{"compound": "Pb3Ti2O7", "space_group": "I4/mmm, No. 139", "system": "in the Pb3Zr2O7 lattice", "method": "LAK", "theoretical bandgap [eV]": 2.32}